DFT results

According to PET-OMat-S (machine-learned potential), Co4NiAg3 (#166) has an atomic volume of 13.5 Å^3/atom.
At the PBEsol level, B1 MgTe (under uniaxial strain of +0.5% in the [001] direction) shows a median of the optical transition energies of 4.192 eV, a strain energy Es of 0.173 meV per atom and a σ (uniaxial, tension positive) of 0.439 GPa.